First-principles data

Pbcn-phase Hf₀.₅Zr₀.₅O₂ with Zn substituting 3.12% of the cations, compensated by O vacancies at 1.56% of O sites, stress-free, one quasi-random Zr16Hf15ZnO63 cell by r2SCAN+rVV10 -> cell volume per cation 36.37 Å³
wurtzite GaN containing 8.33 at.% lutetium relative to total cations, (0001) film at 0% biaxial strain, one quasi-random Ga44Lu4N48 cell, lowest unconstrained path found for polarization reversal in 48 formula units by r2SCAN+rVV10 -> volume per cation at the transition state 23.82 Å³, lattice parameter ratio c/a of the transition-state structure 1.646, computed electronic band gap (at the transition state) 2.20 eV
HfO₂:Sn (Pca2₁, Sn on 6.25% of cation sites), stress-free, one quasi-random Hf30Sn2O64 cell, uniform polarization reversal with the polar and spacer layers swapping roles by r2SCAN+rVV10 -> volume per cation at the transition state 35.11 Å³, computed electronic band gap (at the transition state) 5.00 eV
polar orthorhombic (Pca21) HfO2 with Ce on 6.25% of the cation sites, stress-free, one quasi-random Hf30Ce2O64 cell, uniform polarization reversal with the polar and spacer layers swapping roles by r2SCAN+rVV10 (remark: another path to the same state is lower) -> volume per cation at the transition state 35.68 Å³, computed electronic band gap (at the transition state) 2.47 eV